DFT results

non-crystalline In-Zn oxide of metal composition In:Zn = 1:3, Zn atom (bonded to 3 O; to 4 O without the defect; 1.34 Å from the defect) at an O vacancy with one H 3.7 Å away (charge -1; as H on metal; the missing O was bonded to 4 Zn; the metals nearest to the vacant site are Zn at 1.3 Å, Zn at 1.7 Å, Zn at 1.7 Å, Zn at 2.8 Å and In at 3.3 Å) by LAK on r²SCAN geometries (remark: such values missed their lab check; a learned potential made the glass; it may ionize in a larger cell; metals trap two of the electrons, and in HSE06 such forms are almost never as stable as charge +1; includes a lasting rearrangement of the glass) => ⁶⁷Zn quadrupolar coupling constant C_Q 31.8 MHz
non-crystalline In-Zn oxide of metal composition In:Zn = 1:2, Zn atom (bonded to 4 O; 3.57 Å from the defect) at interstitial H (charge -1; as H on metal; nearest metals In at 1.8 Å, Zn at 1.9 Å, Zn at 2.1 Å, In at 2.9 Å and In at 2.9 Å) by DFT (r2SCAN) (remark: such values missed their lab check; a learned potential made the glass; usually not the lowest form at this charge) => ⁶⁷Zn quadrupolar coupling constant C_Q -14.8 MHz, electric-field-gradient (EFG) asymmetry η 0.87